First-principles data

We ran PBEsol on Al_Sc at the CSL interface between Al3Sc(111) and wurtzite AlN(000-1) with N termination of the AlN (one antisite in an interface area of 1.16 nm², surface-cell ratio 4:13, relative rotation 13.9°, mismatch accommodated in AlN (3.2%, 3.2%)) (remark: not checked against measurements; an idealized interface, with no sites tried inside the AlN) and found that its minimum segregation energy over all sites, relative to a substitutional site in bulk Al3Sc (negative if bound) is -1.59 eV.
When a substitutional Co impurity at the Ge site (Co_Ge) in zinc-blende GeSi (space group F-43m, No. 216) (ordered approximant, zero net defect charge, unpaired electrons: 1) is calculated with PBEsol (remark: rough, as its electronic state depends on the k-points), the smallest eigenvalue of the on-site force-constant matrix of Co is 13.4 eV/Å², the on-site force constant of Co along the intermediate principal axis is 13.4 eV/Å² and the on-site force constant of Co along the stiffest direction is 15.9 eV/Å².
We ran DD-r2SCAN on Co on Hf's site in HfSiO4 (space group I41/amd) (net spin 3 μB at charge -2 and 2 μB at charge -3) (remark: such values missed their lab check) and found that its Franck–Condon energy E_FC in final charge state -2, from the ground-state geometry of initial charge state -3 is 1.13 eV, its HR factor, q = -2, starting at the q = -3 geometry is 28, its 1D effective phonon energy ħΩ, charge -2, -2/-3 CCD is 33 meV, its Franck–Condon energy E_FC in final charge state -3, from the ground-state geometry of initial charge state -2 is 1.09 eV, its HR factor, q = -3, starting at the q = -2 geometry is 30 and its 1D effective phonon energy ħΩ, charge -3, -2/-3 CCD is 30 meV.
We ran r2SCAN+rVV10//rev-vdW-DF2 on Co(CH2CHCH2)(CO)3(ads) → Co(CH2CHCH)(CO)3(ads) + H(ads) on the Co(0001) surface (remark: this method puts whole depositions too far uphill; a ligand is bound by another atom than usual; its magnetic state may differ from rev-vdW-DF2's) and found that its reaction energy E_rxn, non-interacting separate adsorbates is -0.55 eV.